Simulation summary

formula, symmetry, method, result
Sc2In2AlN5, R-3m, r2SCAN, lattice constant a 3.178 Å; lattice constant c 38.60 Å
CaMg2Rh, Pnma, r2SCAN, lattice constant a 7.860 Å; lattice constant b 7.803 Å; lattice constant c 5.692 Å